Simulation summary

## reaction Co(tmeda)Cl2* → Co(CH3N(CH2)CH2CH2N(CH3)CH3)Cl2* + H* on Si-terminated CoSi2(111) precovered with 16.1 Si per nm², 1.49 nm² cell, tmeda: tetramethylethylenediamine
RPBE//rev-vdW-DF2 results
remark: the clean surface was searched harder than the layer; only an estimate, as no saddle converged; a reactant or product has no intact minimum; it binds differently on the clean surface
coverage-induced shift of the transition-state energy from its clean-surface value, both relative to the gas phase: 0.91 eV

## interstitial Si near the interface of Si4O5N2 on Si(001), 1.6 Å into the Si from interface 1, bonded to 5 Si at charge +2, bonded to 4 Si at charge -1
r²SCAN results
remark: one site in one model; the defect moves or rebonds away from this site; the same calculation in HSE06 missed its lab check
U_eff = E(q+1) + E(q−1) − 2E(q) at q = 0: 1.01 eV
U_eff = E(q+1) + E(q−1) − 2E(q) at q = -1: 0.34 eV